A surface Si atom (bonded to H and 2 Si, and to N of the adsorbate; 0.1 Å above the adsorbate-free surface's top heavy atom; one of 2 alike) beside reacted NO (inserted into a surface Si-Si bond) on H-terminated Si(100)-(2×1) (one H per dimer atom) (adsorbed at an areal density of 0.85/nm²) was studied in r2SCAN on r2SCAN+rVV10 geometries (remark: other products may be lower), where its Bader charge of Si (ground state) equals 1.30 e and its Bader charge of Si (with the core hole, counting its charge) equals 0.30 e.

Within r2SCAN on r2SCAN+rVV10 geometries, a Si atom (bonded to 3 Cl and Si) of intact adsorbed Si2Cl6 on Si0.5Ge0.5(100)-p(2×2) (clean, asymmetric-dimer model) (adsorbed at an areal density of 0.82/nm²) (remark: one random arrangement of the alloy; at best metastable, as a reacted form is lower) is found to have a Bader charge of Si (ground state) of 1.66 e, a Bader charge of Si (with the core hole, counting its charge) of 1.25 e and an adsorbate's gain of Bader electrons with the core hole (which overstates the charge transfer) of 0.41.

Within r2SCAN meta-GGA, the F_C-Ti_Si associate in 4H-SiC (4H, q = -1, sites: C (4 Si at 1.89 Å) and Si (4 C at 1.89–1.90 Å)) is found to have a Bader charge of Si (one atom 3.0 Å from the defect's centre) of 2.74 e, a Bader charge of C (mean over 2 atoms 3.0 Å from the defect's centre) of -2.75 e, a Bader charge of C (one atom 3.2 Å from the defect's centre) of -2.73 e, a Bader charge of Si (one atom 3.3 Å from the defect's centre) of 2.73 e, a Bader charge of Si (mean over 2 atoms 3.4 Å from the defect's centre) of 2.74 e and a Bader charge of C (mean over 3 atoms 3.6 Å from the defect's centre) of -2.77 e.

A surface Si atom (bonded to 3 N, and to I of the adsorbate; 0.2 Å below the adsorbate-free surface's top heavy atom) beside reacted SiH2I2 (split into H2ISi (on N and Si) and I (on Si)) on pristine β-Si3N4(0001) (adsorbed at an areal density of 0.67/nm²) was studied in r2SCAN on r2SCAN+rVV10 geometries (remark: the surface is metastable, as it has a lower form; other products may be lower), where its Bader charge of Si (ground state) equals 2.85 e and its Bader charge of Si (with the core hole, counting its charge) equals 2.31 e.